Calculated properties

Compound  Space group  System  Theory  Result
Co₆Si₂B  P-62m  no spin  DFT (r2SCAN)  volume 9.7 Å³/atom
CdAg₂GeTe₃Se  P1  -  a fit to the RPA's screening (on r2SCAN's bands)  screening parameter 1.16 Å⁻¹
In₅Zr₂Mg  Pbam  -  DFT (r2SCAN)  net magnetic moment μ 0.00 μB/atom
Ba₆Al₂O₁₀  I4/m  -  r2SCAN+rVV10  G-modulus 23 GPa; E 62 GPa
AlGaAg₂O₄  P-3m1  -  DFT (r2SCAN)  lowest energy change on exchanging the positions of two dissimilar atoms -0.10 eV
PdZn₂₄Ca₇O₃₂(001)  P1  -  DFT (r2SCAN)  surface energy σ 0.75 J m-2
Al₂Mg₂Se₃S₂  P-3m1  -  r2SCAN+rVV10  bulk modulus B 41 GPa
Y₈C₅  C2/m  -  DFT (r2SCAN)  surface energy γ of the lowest-energy face in its most stable termination 0.72 J m-2